First-principles data

compound & space group & system & theory & remark & result \\
\hline
gaseous As(OSiMe3)3 & - & - & PBE0-D3(BJ) & - & molecular dipole moment 1.12 D; energy of the highest-lying occupied molecular orbital -7.39 eV; calculated E$_{LUMO}$ − E$_{HOMO}$ 7.07 eV; E$_{ZPVE}$ 910.3 kJ mol⁻¹; standard entropy S° at 298 K 755 J/(mol K); ω of the strongest IR band (harmonic) 895 1/cm \\
half-Heusler MgAuSn & F$\bar{4}$3m & - & RPBE & not checked against measurements & ρ₀λ figure of merit in the constant-mean-free-path approximation 12.9 ×10⁻¹⁶ Ω m² \\
first intermediate in the aqueous cleavage of the Si-Si bond of SiHF-Si on an edge of a ten-atom cage cut from silicon and capped with H, as on a (100) face (a cluster model of silicon) by HF & - & 3 further explicit waters, etchant at 1 mol/L, associative path; at this point: adduct & B3LYP-D4/C-PCM & - & Si–Si_LG distance (LG: leaving group) 2.355 Å \\
reaction Mo(C6H6)2* → Mo(cyclo[CCHCHCHCHCH])(C6H6)* + H* on Mo(110) precovered with 1.1 C6H6 per nm² & - & 1.75 nm² of surface per periodic cell & harmonic transition-state theory on optB88-vdW//rev-vdW-DF2 & the same calculation in rev-vdW-DF2 missed its lab check on clean surfaces' barriers; any barrier to entering the layer is left out; may be too fast, as any rise to the separated fragments isn't counted & common logarithm of the reaction probability per surface collision from the gas phase at 300 °C, layer blocking not included 0.0 \\
amorphous Al$_{2}$O$_{3}$ with 7.2 F atoms/nm² & - & C atom (bonded to O and Co; C-O 1.18 Å, C-Co 1.67 Å) of intact adsorbed CoCp(CO)2, at a coverage of 0.90/nm² & r2SCAN ΔSCF on r2SCAN+rVV10 geometries & not checked against measurements; one small patch, and a learned potential made the glass; the surface is metastable, as it has a lower form; a bond of the surface opens & core-level C 1s binding-energy shift (relative to C bonded to O and Co in gaseous CoCp(CO)2) 0.65 eV; initial-state part of the C 1s shift (relative to C bonded to O and Co in gaseous CoCp(CO)2) 1.85 eV; final-state (screening) part of the C 1s shift (relative to C bonded to O and Co in gaseous CoCp(CO)2) -1.20 eV \\
adsorbate-free Ir (111) facet & - & Cl atom (in BCl2; bonded to B, and to Ir of the surface) of reacted BCl3 (split into BCl2 (on Ir) and Cl (on Ir)), at a coverage of 0.98/nm² & r2SCAN on r2SCAN+rVV10 geometries & other products may be lower & ground-state Bader charge of Cl -0.59 e; Bader charge of Cl with the core hole (hole charge included) -0.05 e; Bader electron gain ΔN of the adsorbate in response to core ionization (overestimates the transferred charge) 0.68 \\
melt-quenched amorphous InGaZnO$_{4}$ (quench rate 3 K/ps) & - & In atom (bonded to 6 O; 3.62 Å from the defect) at interstitial H (charge -1; as H on metal; nearest metals Zn at 1.7 Å, In at 1.8 Å, In at 2.8 Å, Ga at 3.3 Å and Zn at 3.5 Å) & LAK on r2SCAN geometries & such values missed their lab check, which had only other elements; a learned potential made the glass; usually not the lowest form at this charge & ¹¹⁵In quadrupolar coupling constant C_Q -174 MHz \\
amorphous In-Ga-Zn oxide (In:Ga:Zn = 2:1:3) & - & In atom (bonded to 5 O; to 6 O without the defect; 3.71 Å from the defect) at an O vacancy holding one H (charge +1; as H on metal; the missing O was bonded to 1 In and 2 Zn; nearest metals Zn at 2.0 Å, Zn at 2.2 Å, In at 2.5 Å, Zn at 3.0 Å and In at 3.1 Å) & HSE06 on r2SCAN geometries & such values missed their lab check, which had only other elements; a learned potential made the glass & ¹¹⁵In quadrupolar coupling constant C_Q -191 MHz \\
GaN(10$\bar{1}$0), outermost Ga atoms each bonded to one NH$_{2}$, outermost N atoms each bonded to one H & - & reaction N-H* + MoO2Cl2 → N-MoO2Cl* + HCl (first ligand exchange), cell cross-section 0.99 nm² parallel to the surface & transition-state theory on ωB97M-V//r2SCAN+rVV10 & r2SCAN+rVV10 missed its lab check on barriers; a higher saddle may lie on the way; the products lie above the transition state & log10 of the surface reaction rate constant in s⁻¹, starting from the adsorbed state, at 100 °C 1.0; log10 of the surface reaction rate constant in s⁻¹, starting from the adsorbed state, at 200 °C 3.4; log10 of the surface reaction rate constant in s⁻¹, starting from the adsorbed state, at 300 °C 4.9; log10 of the surface reaction rate constant in s⁻¹, starting from the adsorbed state, at 400 °C 6.0 \\
TS for the gas-phase reaction of CH$_{3}$C(O)OH with cyclo[OSiH$_{2}$OSiH$_{2}$OSiH$_{2}$] to give CH$_{3}$C(O)OSiH$_{2}$OSiH$_{2}$OSiH$_{2}$OH & - & singlet path; second reactant: a molecular model of a siloxane ring of three Si; surface modeled: silica & ωB97X-D3(BJ) & - & imaginary-mode wavenumber (magnitude) 134 1/cm; sum of Hirshfeld atomic charges Σq over the fragment from reactant 1 0.03 e \\
monoclinic HfO2 & P21/c & interstitial Fe, charge -1, spin 1/2, about C1 symmetry, nucleus: Hf with 7 O at 2.08 to 2.28 Å and 1 Fe at 2.74 Å, 2.74 Å from the atom with the most spin & r2SCAN on HSE06 geometries & hardly checked against measurements for such a metal; the orbital term is left out, and may be large; the isotropic part lacks core polarization & isotropic hyperfine coupling constant of ¹⁷⁷Hf -8.67 MHz; axial part (A∥ − A$_{iso}$)/2 of the ¹⁷⁷Hf hyperfine tensor -2.39 MHz \\
quartz (SiO$_{2}$) & P3$_{2}$21 & Mg dopant on a Si site complexed with a Sn dopant on a Si site, overall spin moment 2 μB when the defect charge is +2, 1 μB when it is +1, metastable arrangement when it is +1 & HSE06 & it has rearranged away from the named sites; the same atoms are lower as another defect; such energies were too low in their lab check & photon energy of vertical emission on electron capture at charge +2, if radiative 6.04 eV; vertical valence-band-to-defect transition energy, initial charge +2 1.78 eV \\
tungsten silicide (WSi$_{2}$) & I4/mmm & 1/2[1$\bar{1}$1](110) slip, glide-plane interlayer distance 2.29 Å, biaxially compressed by 2% parallel to the slip plane & r2SCAN & not checked against measurements & γ$_{usf}$, relaxed parallel as well as perpendicular to the slip plane 2329 mJ/m²; normalized displacement at the GSFE curve maximum, with sideways relaxation also allowed 0.28 \\
aqueous-phase deprotonation [Cr(C$_{6}$H$_{5}$N$_{3}$)(H$_{2}$O)$_{5}$]³⁺ → [Cr(C$_{6}$H$_{5}$N$_{3}$)(OH)(H$_{2}$O)$_{4}$]²⁺ + H⁺ & - & ligand, in any protonation state: benzotriazole & LC-ωPBE-D3(BJ)/SMD//B3LYP-D4 with no outer waters and a literature proton hydration energy & the same calculation in ωB97M-V/SMD missed its lab check; the method's mean absolute error on like measurements is 4.1 log units & acid dissociation constant (pKa) at 25 °C -2.3 \\
Si-C bond-breaking step in wet etching of low-k OSG (modeled by the SiF$_{3}$-CH$_{3}$ cluster) by aqueous F⁻ & - & with 3 extra explicit water molecules and 1 M etchant, via an associative route & ωB97M-V/SMD//B3LYP-D4 & this method missed its lab check; the change with temperature is unreliable & Gibbs energy of activation at 80 °C taken as the largest increase from the reactants or any preceding minimum on or off the reaction path 134.3 kJ mol⁻¹; log10 of the pseudo-first-order Eyring rate constant per bond in s⁻¹ at 80 °C and 1 mol/L etchant -7.0 \\
a-InGaZnO (In:Ga:Zn = 2:1:1) with one O atom replaced by F & - & charge -1, as a fluoride ion, with two electrons trapped near it, with F bonded to In at 2.22 Å, In at 2.25 Å, Zn at 2.25 Å & r2SCAN & a learned potential made the glass; in a larger cell the conduction band may take its electrons & harmonic wavenumber of the highest localised defect vibration (host immobilised) 329 1/cm; AIM charge q(F) of that atom -0.81 e \\
gas-phase reaction BCl2(Me-amd) → BCl(Me-amd) + Cl & - & Me-amd: N,N'-dimethylacetamidinato & a collision-limit estimate on ωB97M-V//PBE0-D3(BJ) & not checked against measurements & log10 of an upper bound on the high-pressure rate constant in s⁻¹ at 200 °C -31.0; log10 of an upper bound on the high-pressure rate constant in s⁻¹ at 300 °C -22.6; log10 of an upper bound on the high-pressure rate constant in s⁻¹ at 400 °C -16.6 \\
one Nb atom on free-standing pristine monolayer 1T-SnS2 & - & where it lands & r2SCAN+rVV10 & the spin state depends on the k-mesh & local magnetic moment on the Nb atom from Hirshfeld partitioning 1.44 μB; total spin magnetic moment 3 μB \\
the aqueous cleavage of the Si-O bond of Si(OSiH3)3-OH (a cluster model of SiO2) by water & - & 3 further explicit waters, in pure water, associative path & LC-ωPBE-D3(BJ)/SMD//B3LYP-D4 & this method missed its lab check; the change with temperature is unreliable & log10 of the Eyring rate constant per bond (s⁻¹) in pure water at 80 °C -0.7; log10 of the Eyring rate constant per bond (s⁻¹) in pure water at 160 °C 0.0 \\
wurtzite ZnO & P63mc & Sc on Zn's site & r2SCAN & - & shortest Sc–O bond length, q = +1 1.99 Å; distance of the Sc atom from the lattice site, charge +1 0.03 Å \\
amorphous In-Ga-Zn oxide (In:Ga:Zn = 4:1:1) & - & O atom (bonded to 2 In and 1 Ga at 1.93 to 2.15 Å), defect-free, quenched sample 1 & r2SCAN & such values missed their lab check; a learned potential made the glass & NQCC C_Q for ¹⁷O 2.96 MHz; η$_{Q}$ 0.70 \\
the aqueous cleavage of the Ge-F bond of Ge(OH)3-F by HCl & - & 3 further explicit waters, etchant at 1 mol/L, its parts already together, associative path & r2SCAN-D4/SMD//B3LYP-D4 & this method missed its lab check; the change with temperature is unreliable & log10 of the pseudo-first-order Eyring rate constant per bond in s⁻¹ at 80 °C and 1 mol/L preassociated etchant 7.4 \\
Ge(110)-Cl surface & - & reaction SiH4(g) + Cl* → H* + SiH3Cl(g) (exchange with a surface group; the two bonds swap partners) at a surface Ge atom, cell cross-section 1.36 nm² parallel to the surface & r2SCAN+rVV10 & not checked against measurements; includes the strain of a crowded layer & binding energy before reaction (negative if bound) -0.20 eV; reaction energy ΔE, separated reactants → separated products -0.62 eV; energy of the adsorbed products relative to the separated reactants, before desorption -0.88 eV; desorption energy E$_{des}$ (gaseous product) 0.25 eV \\
CH$_{2}$NCH(ads) → CH$_{2}$(ads) + HCN(ads) on mixed-terminated (Hf/N) HfN(100) & - & - & harmonic transition-state theory on rev-vdW-DF2 & this method missed its lab check on barriers; the program warned about an electronic state & base-10 logarithm of the forward reaction rate constant in s⁻¹ at 200 °C 5.3; base-10 logarithm of the forward reaction rate constant in s⁻¹ at 300 °C 6.7; base-10 logarithm of the forward reaction rate constant in s⁻¹ at 400 °C 7.7; log10(k$_{rev}$/s⁻¹) at 300 °C, per site at unit coverages 4.6 \\
dissociation of adsorbed CHCHCHCHC into CCHCHCHC* and H* on Al-terminated θ-CuAl$_{2}$(001) & - & - & r2SCAN+rVV10//rev-vdW-DF2 & not checked against measurements & reaction energy with each species adsorbed separately 0.23 eV \\
beta-Ga2O3 & C2/m & Zn on Ga's site, charge 0, spin 1/2, on the Ga site with 4 O at a mean 1.84 Å, about Cs symmetry, nucleus: Zn with 4 O at 1.89 to 2.02 Å, part of the defect, 2.02 Å from the atom with the most spin & PBEsol on HSE06 geometries & the isotropic part lacks core polarization & isotropic hyperfine coupling constant of ⁶⁷Zn -17.5 MHz; axial component (A∥ − A$_{iso}$)/2 of the ⁶⁷Zn hyperfine tensor 4.60 MHz \\
CrB-type CaSi & Cmcm & r²SCAN geometry, c < a < b setting & PBEsol + Boltzmann transport with a constant mean free path & not checked against measurements & [ρ(B) − ρ(0)]/ρ(0) (orbital, B ⊥ J, mean of three axes, Bλ = 100 T nm) 0.69 %; [ρ(B) − ρ(0)]/ρ(0) (orbital, B ⊥ J, mean of three axes, Bλ = 1000 T nm) 34 %; orbital Δρ$_{∥}$/ρ$_{0}$ averaged over three axes at Bℓ = 100 T·nm 0.27 %; orbital Δρ$_{∥}$/ρ$_{0}$ averaged over three axes at Bℓ = 1000 T·nm 9.8 % \\
lithium lanthanum silicide (Li$_{2}$La$_{2}$Si$_{3}$) & Cmcm & crystal structure from r2SCAN, cell edges a, c, b in order of increasing length & LAK + Boltzmann transport with a constant mean free path & the same calculation in r2SCAN missed its lab check; the mean Hall coefficient's sign depends on the scattering that is assumed; so anisotropic that a polycrystal's value can lie far from the mean & ordinary R$_{H}$ (B ∥ a, B → 0, 295 K) -41.0 ×10⁻¹⁰ m³/C; weak-field ordinary Hall coefficient at 295 K with the magnetic field along the b axis 11.7 ×10⁻¹⁰ m³/C; low-field ordinary R$_{H}$ (295 K, H ∥ c) -19.0 ×10⁻¹⁰ m³/C; ordinary Hall coefficient R$_{0}$ in the weak-field limit at 295 K, averaged over directions (negative for electron-like carriers) -16.1 ×10⁻¹⁰ m³/C \\
one B dopant at a first-layer Ru lattice site of the Ru(10$\bar{1}$0) slab & - & - & BEEF-vdW on rescaled rev-vdW-DF2 geometries & the same calculation in rev-vdW-DF2 missed its lab check on pure metals & reaction energy of B-for-Ru substitution by BH$_{3}$ gas, with 3/2 H$_{2}$(g) and solid Ru as by-products -1.04 eV; ΔE$_{seg}$ (this site minus the equivalent site at 4.6 Å depth) -2.13 eV \\
CO adsorption complex on clean Pd(111) & - & molecular adsorption, coverage 0.95 nm⁻² & RPBE & - & min. d(C–Pd), adsorbate C to surface Pd 2.07 Å \\
Cu(001) (A1)/Ru(10$\bar{1}$0) (A3) heterojunction & - & bottom layer named first, 11:6 surface-cell coincidence, residual strain ≤ 1.8%, close-packed rows at 18° to those of the preceding crystal & r2SCAN & an idealized interface & interface distance d$_{int}$ between the bottom Cu and top Ru slabs 2.27 Å; min. interfacial d(Cu-Ru) (bottom Cu to top Ru) 2.48 Å \\
RuAl(110) (clean surface) & - & Br atom (bonded to Si; one of 2 alike) of intact adsorbed SiBr4, at a coverage of 1.00/nm² & PBEsol ΔSCF on r2SCAN+rVV10 geometries & its lab check passed, but had no case like this; at best metastable, as a reacted form is lower; a charge-transfer final state, so the main line may lie higher & binding energy E$_{b}$ of the bromine 3d5/2 level with respect to the Fermi energy after calibration to one experimental line 70.24 eV \\